crystal; symmetry; case; functional; calculated bandgap [eV]
BaPb3Al2Bi2O12; I4mm; on the lattice of BaPb3Al2Nb2O12; r2SCAN+rVV10; 0.19